[r²SCAN] Ag2CdZrSe2Te2 in Fmm2: density = 5.602 g/cm³, mean distance to the nearest neighbour = 2.651 Å, lattice constant a = 8.815 Å, lattice constant b = 8.973 Å, lattice constant c = 12.48 Å, mean distance from the Zr site to its 4 nearest neighbours = 2.659 Å
[GGA-PBEsol] AlGaSb2O8 in P2, +0.5% biaxial strain in the (001) plane: lowest optical phonon at the zone centre (negative if imaginary) = 166.4 cm⁻¹, mean electronic relative permittivity = 4.475, long-wavelength refractive index (mean over directions) = 2.115
[r2SCAN+D3(BJ)] HfTaS2Se2 in #10: calculated band gap = 0.00 eV
[HSE] Hf4ZnSnO2 in P-6m2: density of states within about 0.2 eV of the Fermi level = 0.484 states/eV per atom
[MACE-MPA-0 (machine-learned potential)] Li2NaAuO in #123 (remark: without LO-TO splitting): highest zone-center phonon = 479 cm⁻¹
[r²SCAN] SnGe5N8 in F-43m, -1.6% biaxial strain in the (001) plane: density = 6.836 g/cm³, mean distance to the nearest neighbour = 1.946 Å, shortest distance from Sn to its first shell of neighbours = 2.007 Å, longest distance from Sn to its first shell of neighbours = 2.007 Å, strain normal to the (001) plane = 1.613 %
[r2SCAN+SOC] Au3Li in #123, constrained to the Au3Zn lattice (remark: doubtful): mean Fermi velocity = 9.024 10⁵ m/s
[HISS] Cd2PbS2Te in Imm2 (remark: without LO-TO splitting): highest zone-center phonon = 297 cm⁻¹